First-principles data

Crystal, Symmetry, Case, Functional, Result
LaAgCuGe2, I-4m2, -, SevenNet-0 (machine-learned potential), lowest optical phonon at the zone centre (negative if imaginary) 35.59 cm⁻¹
MgYAl(10-10) slab, "P6_3/mmc, No. 194", 17.4 Å thick film, LDA, density of states within about 0.2 eV of the Fermi level 0.686 states/eV per atom
TlGaSe2(100) slab, "I4/mcm, No. 140", 4.0 Å thick film, r2SCAN, ionization potential 5.82 eV
Mg5Pt2, C2/c, -, PBEsol, elastic Debye temperature 235.4 K